Simulation summary

D019 WCo₃ (space group P6₃/mmc) / HSE06 / N(E) within ~0.4 eV of EF 0.355 states/eV per atom / spin polarisation near the Fermi level 12.51 % / maximum site-projected spin moment 1.190 Bohr magnetons
chalcopyrite ZnSnN₂ (space group I4̄2d) / AM05 / computed band gap 0.28 eV
RuIr4Co3 (space group P4/mmm), (110) surface, 7.5 Å film / PET-OMat-S (machine-learned potential) / surface formation energy 2.78 J m⁻²
G-phase MnAl₁₂ / r2SCAN+rVV10 / N(E) within ~0.4 eV of EF 0.282 states/eV per atom
LaNiSi2, (11-20) film, about 8 Å thick (on the ordered crystal's own axes), with Nd for the outermost La / PBEsol / nearest-neighbor distance averaged over all atoms 2.477 Å / thickness between the outermost atoms 5.901 Å / first-neighbor distance from a substitutional site to the film's host atoms 3.002 Å
SnO₂ (space group Pnma), (0 0 1)-oriented surface, 11.3 Å thin film / HISS / E_vac − E_VBM 10.07 eV [measured: SnO2 (P42/mnm): ionisation energy 8.6 eV]
Pb2CdSTe2 (space group P-3m1), (11-20) surface, 6.5 Å film / EV93 / electron affinity (EA) 3.39 eV
InGa₃TeSe₃ (space group P1), S atom occupying a Se lattice site (SSe) (site 6 of 6), sublattice concentration 1/12 / revPBE0 / computed widest gap in the density of states around EF 1.688 eV / computed HOMO-LUMO gap 1.688 eV
Ba₂Sr₂SiGe (space group P4̄m2) / PET-MAD-S 1.6 (machine-learned potential) / atomic volume 39.7 Å³ per atom
Ag₃Cu₂Al₃ (space group P3m1), neutral Cu-on-Al antisite defect (CuAl) (next to 3 Ag and 9 Al), 32-atom supercell, elemental reference states / WC (remark: doubtful: it includes the strain energy of another functional's geometry) / defect formation enthalpy ΔHf -0.12 eV
HgSbAs (space group R3m), (112̄0)-oriented surface, 3.9 Å thin film / HSE06 / N(E) within ~0.2 eV of EF 0.234 states/eV per atom
SrSnS₂ (space group P2₁/m), (1 0 0)-oriented surface, 12.6 Å thin film / PBEsol / electron affinity (EA) 3.45 eV
MgTi₂Mo (space group P4/mmm), (1 1 0)-oriented surface, 4.5 Å thin film / r2SCAN+rVV10 / N(E) within ~0.2 eV of EF 1.052 states/eV per atom
rhombohedral Ba₂BiTaO₆, Ge atom occupying a Ta lattice site (GeTa), sublattice concentration 1/4 / r2SCAN+D3(BJ) / maximum site-projected spin moment 0.057 Bohr magnetons
MgAg₄Al₂ (space group R3̄m) / PET-OMat-S (machine-learned potential) / ΔHf -0.09 eV per atom
KAlTi₂O₆ (space group C2/c) / PBEsol (remark: without LO-TO splitting) / highest-frequency Γ mode without LO–TO splitting 933 cm^-1